- MoO2 on Mo(110): RPBE//rev-vdW-DF2 (remark: the same calculation in rev-vdW-DF2 missed its lab check; some starts fell apart, so it may be short-lived) adsorption energy (negative if bound) -4.81 eV, formation energy (against Mo(s), H2O(g) and H2(g)) -1.23 eV
- C on B's site beside an adatom of H in free-standing monolayer h-BN: dielectric-dependent range-separated hybrid r2SCAN (remark: the same atoms are lower as another defect; such values missed their lab check) transition level above valence band (+2/0) 0.66 eV, transition level relative to the vacuum level (+2/0) -7.18 eV
- indium zinc oxide (amorphous, 2 In per 1 Zn), In atom (neighbours O at 2.08, 2.08, 2.12, 2.14 and 2.18 Å; nearest metal Zn at 3.09 Å; 4.63 Å from the defect) at an O vacancy (charge +1; the missing O was bonded to 3 In; nearest metals In at 2.0 Å, In at 2.1 Å, In at 2.9 Å, In at 3.2 Å and In at 3.7 Å): r²SCAN (remark: a learned potential made the glass; it may ionize in a larger cell; this form is never the stable one in HSE06) net s spin on the atom (in its PAW sphere) 0.004 electrons, net p spin on the atom (in its PAW sphere) 0.002 electrons, net d spin on the atom (in its PAW sphere) 0.000 electrons
- monoclinic HfO2, Mg substitutional on Hf (Mg_Hf), charge -1, spin 1/2, about C1 symmetry, nucleus: O with 2 Hf at 1.98 to 2.00 Å and 1 Mg at 2.13 Å, 2.77 Å from the atom with the most spin: DD-PBE0 on HSE06 geometries (remark: this charge is never the stable one) isotropic ¹⁷O hyperfine coupling a -3.11 MHz, axial ¹⁷O hyperfine coupling b (A∥ = a + 2b) -4.41 MHz, quadrupole coupling eQVzz/h of ¹⁷O 1.18 MHz, net spin on the atom (in its Voronoi cell) 0.023 electrons